Q: What does r2SCAN+rVV10 give for Cs3NaCuSiAs3 [P-6]?
A: The net magnetic moment is 0.00 μB/atom.

Q: What does DFT (r2SCAN) give for thallium metaniobate (TlNbO3) [Fd-3m]?
A: The net magnetic moment is 0.00 μB/atom.

Task: estimate the DFT (r2SCAN) result for KBeInSiS4 [C2].
Answer: net magnetic moment 0.00 μB/atom

Task: estimate the DFT (r2SCAN) result for YCu3Be2 [P6/mmm].
Answer: net magnetic moment 0.00 μB/atom

Task: estimate the DFT (r2SCAN) result for orthorhombic dibarium silicate [Pnma].
Answer: net magnetic moment 0.00 μB/atom

Q: What does hybrid DFT (HSE06) give for CuAu3Ga2Al2Te8 [P-4]?
A: The net magnetic moment is 0.00 μB/atom.

Q: What does DFT (r2SCAN) give for TlIn3Te4 [I422]?
A: The net magnetic moment is 0.00 μB/atom.

Q: What does optB86b-vdW give for HfBeB [P-6m2]?
A: The net magnetic moment is 0.00 μB/atom.

Task: estimate the DFT (r2SCAN) result for Cs2K4Pd3C6 [P31m].
Answer: net magnetic moment 0.00 μB/atom

Task: estimate the DFT (r2SCAN) result for Ti6B2C3O2 [R-3m].
Answer: net magnetic moment 0.00 μB/atom

Q: What does r2SCAN+U give for ZnFeOF3 [P21/m]?
A: The net magnetic moment is 0.00 μB/atom.

Q: What does hybrid DFT (HSE06) give for PbTi3O7 [Cm]?
A: The net magnetic moment is 0.00 μB/atom.

Q: What does r2SCAN+rVV10 give for NaTaSe2 [P63/mmc]?
A: The net magnetic moment is 0.00 μB/atom.

Q: What does DFT (r2SCAN) give for Mo2F [P-3m1]?
A: The net magnetic moment is 0.00 μB/atom.

Task: estimate the DFT (r2SCAN) result for Bi2Sn2Se5 [P-3m1].
Answer: net magnetic moment 0.00 μB/atom

Task: estimate the r2SCAN+rVV10 result for Ba2ZrTe2Se2 [I4/mmm].
Answer: net magnetic moment 0.00 μB/atom

Q: What does DFT (r2SCAN) give for LaNiGe3 [I4mm]?
A: The net magnetic moment is 0.00 μB/atom.

Task: estimate the DFT (r2SCAN) result for YScSi2O4N2 [C2/c].
Answer: net magnetic moment 0.00 μB/atom

Task: estimate the r2SCAN+rVV10 result for LiAl3N2O2F12 [R-3m].
Answer: net magnetic moment 0.00 μB/atom

Task: estimate the DFT (r2SCAN) result for W29Si40Bi8As2 [P4/mmm].
Answer: net magnetic moment 0.00 μB/atom

Task: estimate the DFT (r2SCAN) result for Zr5Al3 [P-3m1].
Answer: net magnetic moment 0.00 μB/atom

Task: estimate the r2SCAN+rVV10 result for KPOF5 [P-1].
Answer: net magnetic moment 0.00 μB/atom

Q: What does r2SCAN+rVV10 give for M′-neodymium orthotantalate (remark: 4f moments left out)?
A: The net magnetic moment is 0.00 μB/atom.

Task: estimate the DFT (r2SCAN) result for Ga3GeAs3 [R3].
Answer: net magnetic moment 0.00 μB/atom

Task: estimate the r2SCAN+rVV10 result for NaMoO2(BrO4) [P2_12_12].
Answer: net magnetic moment 0.00 μB/atom

Task: estimate the DFT (r2SCAN) result for Ca3OsN3 [Cmcm].
Answer: net magnetic moment 0.00 μB/atom

Task: estimate the DFT (r2SCAN) result for Sr7LaTa6V2O24 [R3].
Answer: net magnetic moment 0.08 μB/atom

Task: estimate the r2SCAN+U result for Mn3Ta6O11 [P-3m1] (remark: the magnetic order is undecided).
Answer: net magnetic moment 0.00 μB/atom

Task: estimate the DFT (r2SCAN) result for MgTaVPt3Ge3 [Cm].
Answer: net magnetic moment 0.00 μB/atom

Task: estimate the hybrid DFT (HSE06) result for AuGaTe2 [I-42d].
Answer: net magnetic moment 0.00 μB/atom

Task: estimate the DFT (r2SCAN) result for FeCo2 [P-3m1].
Answer: net magnetic moment 2.22 μB/atom

Task: estimate the DFT (r2SCAN) result for ZnAl2TiN4 [Pc].
Answer: net magnetic moment 0.00 μB/atom